Calculated properties

* Mn₃CoSe₄ (P-43m): MACE-MPA-0 (machine-learned potential) (remark: not the ground state) atomic volume 24.7 Å^3/atom
* Zn5S4Se (I-4): Stillinger-Weber (force field) isotropic shear modulus μ (Hill approximation) 28.44 GPa, polycrystalline Young's modulus (Hill) 76.14 GPa, elastic stiffness c11 114.6 GPa, elastic stiffness c12 61.84 GPa, elastic stiffness c13 61.93 GPa, elastic stiffness c33 107.5 GPa
* Sc3Zr (P63/mmc): DFT-HSE06 density of states within about 0.2 eV of the Fermi energy 1.307 states/eV per atom
* K₄MnBr₆ (R-3c): r2SCAN+rVV10 calculated largest E_g near the Fermi energy 3.378 eV, calculated highest occupied to lowest unoccupied eigenvalue gap 3.378 eV
* ZrTi2TaN (P4/mmm): DFT-r2SCAN (remark: doubtful: the cell and its end members may not have kept one structure) energy of mixing ΔE_mix (reference states: Ti₃TaN and Zr₃TaN, both in space group Pm-3m) 17.41 meV atom⁻¹
* Cr₂Pt₆B (Fm-3m): MS-PBEl (remark: doubtful) density of states within about 0.2 eV of the Fermi energy 0.779 states/eV per atom
* ordered Mg₀.₅Cd₀.₅S₀.₅Se₀.₅(010) (Cm), 6.3 Å thick film: r2SCAN+D4 electron affinity 3.42 eV
* Co₃Zn (P4/mmm), neutral Co-on-Zn antisite defect, 32 atoms per supercell: DFT-r2SCAN density of states within about 0.4 eV of the Fermi energy 0.628 states/eV per atom, spin polarization near E_F -58.20 %, net μ_spin per cell 44.31 μ_B, maximum spin magnetic moment on a single atom 1.947 μ_B
* ordered In₀.₆₂₅Ga₀.₃₇₅N (Pm), P-for-N substitution (site 7 of 8), 1-in-16 replacement: DFT (LDA) calculated highest occupied to lowest unoccupied eigenvalue gap 0.000 eV
* MgGa8 (I4/mmm): DFT-r2SCAN atomic volume 17.9 Å^3/atom
* Cu2HfSe3 (P21/m), sheet, 1 layer: HLE17 ionization energy 6.44 eV
* ordered Cd₀.₂Zn₀.₈S₀.₄Te₀.₆(11-20) (R3m), 8.3 Å thick film: DFT-PBEsol electron affinity 3.76 eV
* magnesium carbodiimide (MgCN₂) (I-42d), (110) slab, 12.6 Å thick film: DFT-HSE06 (remark: doubtful: the cells may differ in a second way, such as a distortion that only some of them made, so their differences needn't come from the stated change) ⟨d_NN⟩ 1.412 angstrom, slab thickness between the outermost nuclei 10.45 angstrom
* Rb₂CrH₅ (P4/mmm), Co-for-Cr substitution, 1-in-4 replacement: DFT-PBEsol (remark: not the ground state) net μ_spin per cell 9 μ_B, maximum spin magnetic moment on a single atom 2.281 μ_B
* ordered GaSe₀.₅S₀.₅ (R3m), free-standing 2D crystal, 1 layer thick: DFT (LDA) (remark: doubtful) electron affinity 3.82 eV
* gadolinium(III) oxide (Gd₂O₃) (Ia-3), Mo-for-Gd substitution (site 2 of 2), 1-in-16 replacement: DFT-PBEsol substitution energy 6.47 eV
* HfSe2 (C2/m): rVV10 bulk modulus K 35 GPa
* Mg₂ZnWO₆ (R3), Sb-for-Mg substitution (site 2 of 2), 1-in-8 replacement: DFT-r2SCAN calculated highest occupied to lowest unoccupied eigenvalue gap 0.000 eV
* Cd2Ta2O7 (C2/m): DFT-PBEsol median optical excitation energy 7.801 eV
* YScMn2CSi2 (Cm), (010) surface, 3.7 Å film: r2SCAN+rVV10 work function Φ 3.74 eV
* NbVAu10 (C2/m): DFT-r2SCAN (remark: not the ground state; doubtful: the cells may be in different spin or electronic states, so their differences needn't come from the stated change) energy of mixing ΔE_mix (reference states: NbAu₅ and VAu₅, both in space group Cmmm) -4.410 meV atom⁻¹
* LaAuAsH (P3m1), (11-20) surface, 8.7 Å film: DFT-PBEsol surface energy γ 0.89 J m⁻²
* ordered Hf₀.₅Zr₂.₅In₂ (P4/mmm): DFT-HSE06 calculated band-gap energy 0.00 eV
* Ir₄CuAl₅ (P4/mmm): DFT-r2SCAN density of states within about 0.2 eV of the Fermi energy 0.183 states/eV per atom